Calculated properties

Task: estimate the DFT (PBEsol) result for Nb (Im-3m, cubic) (in shear on (123) along [-1-11], other stresses relaxed) (remark: not checked against measurements).
Answer: engineering shear strain at the peak stress 21 %